DFT results

| Compound | Space group | measured | Method | Calculated energy gap [eV] |
|---|---|---|---|---|
| LiGaSi2N4 | P21, #4 | - | DFT-HSE06 | 5.3 |
| Cu3SbS3 | R3c, #161 | Cu3SbS3 (phase not stated): band gap 1.83 eV (approximate value) | DFT-HSE06 | 1.9 |
| KMnFeF7 | C2/c, #15 | - | r²SCAN+U | 1.6 |
| CsScCl3 | P63/mmc, #194 | - | DFT-PBE | 0.0 |
| LuAc2ScO6 | C2/m, #12 | - | DFT-HSE06 | 3.7 |
| K2S2O5 | P21/m, #11 | - | DFT-HSE06 | 4.8 |
| Tl2PdI4Cl2 | Pc | - | r²SCAN+rVV10 | 0.6 |
| Rb2SbBrCl4 | Cm, #8 | - | r²SCAN+rVV10 | 3.3 |
| SrB3O5Cl | P-421m, #113 | - | DFT-HSE06 | 6.3 |
| LiLuO2 | Pnnm, #58 | - | DFT-HSE06 | 6.1 |
| LiCuFe2Se4 | P-42m | - | DFT-r2SCAN | 0.9 |
| InIBr2 | C2/m, #12 | - | DFT-HSE06 | 3.2 |
| MnFeF6 | C2/c, #15 | - | r²SCANh | 2.1 |
| V7Cr2B2C7 | Cmmm, #65 | - | DFT-PBE | 0.0 |
| SrWO4 | I41/amd, #141 | - | DD-r²SCANH with spin-orbit coupling | 8.0 |
| PbPdF6 | R-3 | - | DFT-HSE06 | 2.7 |